Computed values

harmonic transition-state theory on optB88-vdW//rev-vdW-DF2 run on elementary step COH* → OH* + C* on Ti5Si3(0001) with mixed Si/Ti termination (remark: the same calculation in rev-vdW-DF2 missed its lab check on barriers; the program warned about an electronic state; its magnetic state may differ from rev-vdW-DF2's) finished: log10 of the forward rate constant in s⁻¹ (200 °C) = 8.8, log10 of the forward rate constant in s⁻¹ (300 °C) = 9.6, log10 of the forward rate constant in s⁻¹ (400 °C) = 10.1, log10 of the backward rate constant in s⁻¹ (300 °C, per site at unit coverages) = -11.8